Simulation summary

Calculations on rhombohedral CsOsF6 (cesium hexafluoroosmate(V)) [R-3] (+3% [1-100] uniaxial strain) with r2SCAN0 yield a largest local magnetic moment (spin contribution) of 2.396 μ_B.
Calculations on orthorhombic BiNi2LaC [Cmcm] with r2SCAN yield an electronic density of states near the Fermi level (within about 0.2 eV) of 0.692 states/eV per atom.